DFT results

The reaction HCl(g) → Cl(surface) + 1/2 H2(g) on initially clean cubic TaN(100) after adsorption of 1.3 Cl atoms per nm² (0.77 nm² surface cell) was studied in r²SCAN+rVV10 (remark: not checked against measurements; the starting surface has a lower form), where its average reaction energy from zero to this coverage equals -2.20 eV.